r2SCAN run on BaEuCu2Se2F2 [P4mm, no. 99] (remark: doubtful: it includes the strain energy of another functional's geometry) finished: heat of formation = -2.23 eV atom⁻¹
PET-OMat-S (machine-learned potential) run on Mg3Y2Lu2Co2 [C2/m, no. 12], C2/m ordering, 42% unlike pairs finished: heat of formation = -0.17 eV atom⁻¹
mBEEF run on Ge2RhSe2Te2 [C2/m, no. 12] (remark: doubtful: it includes the strain energy of another functional's geometry) finished: heat of formation = -0.25 eV atom⁻¹
r2SCAN run on HfZr4N5 [I4/mmm, no. 139] finished: heat of formation = -1.99 eV atom⁻¹